r2SCAN+rVV10 shifted to the HSE06 gap gives CdDyFrSe3 (space group Cmcm) a refractive index n (λ → ∞) of 2.33, a high-frequency relative permittivity of 5.42, a real part of the complex refractive index at 589 nm of 2.47, a Δn(λ → ∞) of 0.119, a Δn at 589 nm of 0.156 and a reciprocal dispersive power of 11. r2SCAN+rVV10 shifted to the HSE06 gap predicts that PuAgFrS3 (space group Cmcm) has a refractive index n (λ → ∞) of 2.59, a high-frequency relative permittivity of 6.69, a real part of the complex refractive index at 589 nm of 3.12, a Δn(λ → ∞) of 0.549, a Δn at 589 nm of 1.622 and a lowest photon energy with direct absorption coefficient α_dir ≥ 1 μm⁻¹ of 1.61 eV. r2SCAN+rVV10 shifted to the HSE06 gap gives C8H8ClN3O5Ru (space group P-1) a refractive index n (λ → ∞) of 1.86, a high-frequency relative permittivity of 3.47, a real part of the complex refractive index at 589 nm of 1.93, a Δn(λ → ∞) of 0.236, a Δn at 589 nm of 0.308 and a reciprocal dispersive power of 15. r2SCAN+rVV10 shifted to the HSE06 gap gives AlGaCdSe4 (space group I-4) a refractive index n (λ → ∞) of 2.48, a high-frequency relative permittivity of 6.13, a real part of the complex refractive index at 589 nm of 2.64, a Δn(λ → ∞) of 0.004, a Δn at 589 nm of 0.004 and a lowest photon energy with direct absorption coefficient α_dir ≥ 1 μm⁻¹ of 2.71 eV.